Calculated properties

compound & symmetry & case & method & remark & average electron effective mass [m0] \\
\hline
Mo2S3Se & - & sheet, +0.75% uniaxial strain along a shortest lattice vector & r2SCAN meta-GGA & - & 0.45 \\
La2YAl3O9 & Cmmm & +3% biaxial strain in the (001) plane & mBJ & doubtful & 2.78 \\
RbPbI2Br & P4/mmm & at 2 GPa & SCAN & - & 0.14 \\
zinc metagermanate (ZnGeO$_{3}$) & R3c, No. 161 & on the lattice of ZnSnO3 & DFT (PBE) & - & 0.14 \\
wurtzite AlN & P63mc & +1% biaxial strain in the (10-10) plane, other dimensions held & revPBE+D3(BJ) & - & 0.32 \\
AlYN$_{2}$ & P4/mmm, No. 123 & - & LAK & - & 0.13 \\
Sn$_{2}$SeO$_{3}$ & R$\bar{3}$m, No. 166 & - & WC & - & 0.25 \\
GaB$_{2}$N$_{2}$P & P3m1, No. 156 & at 16 GPa & GLLB-SC & - & 0.44 \\